Computed values

Crystal, Case, Theory, Remark, Result
clean Cu(111) surface, "RuO4 adsorbed on a full inhibitor layer of thiophene (bound by thiophene → C4H3S* + ½ H2; 4.7 per nm²), 1.48 nm² cell, gas at 10 Pa", transition-state theory on r2SCAN+rVV10, "not checked against measurements; it binds more strongly between the inhibitors; the adsorbed precursor is ionized, so this holds only at about one per cell; with estimated vibrations", "log₁₀ of the equilibrium fractional surface coverage of the undissociated molecule at 250 °C, reactions excluded -2.5"
"dried amorphous SiO2, with strained, exposed Si and 1.4 free OH per nm²", "reaction [C6H5N]H* + Ru(EtCp)2 → [C6H5N]Ru(EtCp)* + EtCpH (Ru(EtCp)2 = bis(ethylcyclopentadienyl)ruthenium) at a full inhibitor layer of aniline (bound by aniline → C6H6N* + H*; 1.4 per nm²), 1.45 nm² cell", r2SCAN+rVV10, not checked against measurements; one patch of a glass that a learned potential made; the slab has a lower form, "transition-state level, with the zero of energy at the separated reactants 1.90 eV; reaction barrier from the adsorbed state 2.87 eV; reaction energy with the products still adsorbed, referenced to the separated reactants 0.90 eV; overall reaction energy, separated reactants to separated products 1.90 eV"
clean W(110) surface, "reaction C11H26NSi* + H2O → C11H27NSi + OH* at a full inhibitor layer of (dimethylamino)dimethyl(octyl)silane (bound by SiMe2(nOct)(NMe2) → SiC11H26N* + CH3*; 1.3 per nm²), 1.48 nm² cell", r2SCAN+rVV10, crowded by its periodic images, q_Bader of the reacting Si atom at the transition state 1.88 e; q_Bader of the reacting C atom at the transition state -0.69 e; q_Bader of the reacting N atom at the transition state -1.43 e; q_Bader of the reacting O atom at the transition state -1.16 e; q_Bader of the reacting H atom at the transition state 0.20 e
amorphous HfO2 surface with an OH density of 6.7 nm⁻², "inhibitor layer of p-toluidine (bound by toluidine + OH* → C7H8N* + H2O), 1.19 nm² cell", optB88-vdW//r2SCAN+rVV10, r2SCAN+rVV10 missed its lab check on layers' densities and losses; one patch of a glass that a learned potential made; the full layer is unfavourable at 200 °C and 100 Pa, number of molecules per unit area at saturation (until sites run out or further molecules gain over 0.5 eV less than the first) 4.2 molecules per nm²
clean Mo(110) surface, "reaction MoCl5 → MoCl4* + Cl* at a full inhibitor layer of (dimethylamino)dimethyl(octyl)silane (bound by SiMe2(nOct)(NMe2) → SiC12H28N* + ½ H2; 2.6 per nm²), 1.54 nm² cell, gas at 10 Pa", transition-state theory on rev-vdW-DF2//r2SCAN+rVV10, "not checked against measurements; a product has no bond to the surface, and might desorb; each molecule is taken to wait as the bound ion; from a constrained structure, not a true saddle; with estimated vibrations", "log kb (base 10, backward reaction, s⁻¹) at 400 °C -1.5"
clean Ru(0001) surface, "methoxo(methyl)bis(methylcyclopentadienyl)hafnium adsorbed, 1.01 nm² cell", transition-state theory on rev-vdW-DF2//r2SCAN+rVV10, this method missed its lab check on desorption; crowded by its periodic images; the adsorbed molecule has a nearly broken bond, "Ea(molecular desorption, 250 °C) in the Arrhenius rate law 1.93 eV; log10 of the first-order rate constant for molecular desorption in s⁻¹ at 150 °C -1.5; log10 of the first-order rate constant for molecular desorption in s⁻¹ at 250 °C 2.9; log10 of the first-order rate constant for molecular desorption in s⁻¹ at 350 °C 5.9; log10 of the first-order rate constant for molecular desorption in s⁻¹ at 450 °C 8.0"
clean Co(0001) surface, "reaction Ru(tmm)(CO)3 → Ru(tmm)(CO)2* + CO* (Ru(tmm)(CO)3 = tricarbonyl(trimethylenemethane)ruthenium) at a full inhibitor layer of butanal (bound by butanal → C4H7O* + ½ H2; 6.1 per nm²), 1.47 nm² cell, gas at 10 Pa", transition-state theory on optB88-vdW//r2SCAN+rVV10, "not checked against measurements; from a constrained structure, not a true saddle; the final products' energy is unknown; the inhibitors move aside, over an unknown barrier; with estimated vibrations", "common logarithm of the net per-site reaction rate in s⁻¹ at 150 °C, competition from other reactions ignored -68.4; common logarithm of the net per-site reaction rate in s⁻¹ at 250 °C, competition from other reactions ignored -55.5; common logarithm of the net per-site reaction rate in s⁻¹ at 350 °C, competition from other reactions ignored -46.8"
pristine TiN(100), "reaction [C6H4N3]* + Mo(CO)6 → [C6H4N3]Mo(CO)5* + CO at a full inhibitor layer of benzotriazole (bound by benzotriazole → C6H4N3* + ½ H2; 5.0 per nm²), 1.78 nm² cell, gas at 10 Pa", transition-state theory on rev-vdW-DF2//r2SCAN+rVV10, "not checked against measurements; from a constrained structure, not a true saddle; with estimated vibrations", Arrhenius parameter Ea for the rate constant from the adsorbed state at 250 °C 6.63 eV; log10(k/s⁻¹) from the adsorbed state at 250 °C -53.3; lg of the reactive collision probability at the surface at 250 °C -67.8
"W native oxide, modeled as a-WO3 with 4.1 OH/nm²", "reaction O-H* + MoCl5 → O-MoCl4* + HCl at a full inhibitor layer of acetic acid (bound by AcOH + OH* → C2H3O2* + H2O; 3.4 per nm²), less one molecule per cell,, 1.46 nm² cell, gas at 10 Pa", transition-state theory on r2SCAN+rVV10, "not checked against measurements; an unconfirmed saddle; may be too low, as electrons probably enter the slab's coarsely sampled conduction band; one patch of a glass that a learned potential made; with estimated vibrations", log10 of the frequency factor for reaction of the adsorbed molecule in s⁻¹ at 400 °C 13.2; log10(k/s⁻¹) from the adsorbed state at 400 °C 2.4